| Compound | Symmetry | System | Functional | Remark | Result |
|---|---|---|---|---|---|
| Mg2Pd | I41/amd | neutral Pd vacancy, 48-atom cell | DFT (r2SCAN) | - | mean outward shift of the defect site's first shell of neighbours 0.018 Å; largest shift of a host atom 0.212 Å |
| TiAl3-type Pd3In | I4/mmm | palladium-site tin (Sn_Pd) (site 2 of 2), 1 out of 24 | hybrid DFT (HSE06) | doubtful: it includes the strain energy of another functional's geometry | substitution energy 0.13 eV |
| Y3NiGa3Sn2 | P31m | neutral missing tin atom (v_Sn), cell size N_atoms = 27 | r²SCAN+SOC | - | density of states within about 0.4 eV of the Fermi level 0.465 states/eV per atom |
| K2Cd3SnP4 | P1 | neutral cadmium-on-potassium antisite defect (Cd_K) (6-fold site), 30-atom cell, μ_i = μ_i(pure element) | r²SCAN+rVV10 | - | formation energy 2.28 eV |
| ZrCu2Ga | Fm-3m | (110) surface, film thickness 6.5 Å | rev-vdW-DF2 | - | work function 4.63 eV |
| BeTlSbCl6 | P3 | atomically thin sheet, 1-layer slab | HSE12s | - | calculated band gap 4.03 eV |
| HfZr2TiS6O2 | C2 | - | SevenNet-l3i5 (machine-learned potential) | - | volume 22.6 Å³/atom |
| Ba4In2O | P21/m | neutral indium-on-barium antisite defect (In_Ba) (site 1 of 3), cell size N_atoms = 28 | HISS | - | density of states within about 0.4 eV of the Fermi level 0.570 states/eV per atom |